Compound & System & Functional & Remark & Energy per atom to break the cluster up completely into isolated adatoms on the surface [eV] & Energy cost of splitting off one atom as an isolated adatom [eV] & Energy per atom relative to the bulk metal [eV] & Average binding energy per atom of the supported cluster, free-atom reference (positive = bound) [eV] & Energy to split into supported clusters of 2 and 2 atoms [eV] \\
\hline
cluster of 4 W atoms on Cu(111) & lowest form found, unreacted with the surface & RPBE & the same calculation in r2SCAN+rVV10 missed its lab check; rests on an intact structure that is metastable against reacting with the surface & 2.49 & 3.06 & 2.54 & 5.11 & 3.61 \\